Simulation summary

Nb3Te2 (I4/mmm, No. 139) was studied in r2SCAN+rVV10, where its N(E_F) including spin-orbit coupling equals 0.51 per eV per atom.

Within r2SCAN, Nb3AsTe3 (P6_3/m, No. 176) is found to have a N(E_F) including spin-orbit coupling of 0.35 per eV per atom.

Within r2SCAN, Ca5Ir2 (C2/c, No. 15) is found to have a N(E_F) including spin-orbit coupling of 0.39 per eV per atom and a binding energy per atom relative to free atoms (SOC included) of 3.63 eV/atom.

HgCd5O6 (C2/m, No. 12) was studied in r2SCAN, where its N(E_F) including spin-orbit coupling equals 0.05 per eV per atom.

HfMoP (P-62m, No. 189) was studied in r2SCAN, where its N(E_F) including spin-orbit coupling equals 0.33 per eV per atom.

In3GaTe4 (I-42m, No. 121) was studied in r2SCAN+rVV10, where its N(E_F) including spin-orbit coupling equals 0.03 per eV per atom.

Within r2SCAN, Sr2PtScO6 (C2/m, No. 12) is found to have a N(E_F) including spin-orbit coupling of 0.45 per eV per atom.

Cu2ZnSnTeSe3 (Cm) was studied in r2SCAN+rVV10, where its N(E_F) including spin-orbit coupling equals 0.011 per eV per atom.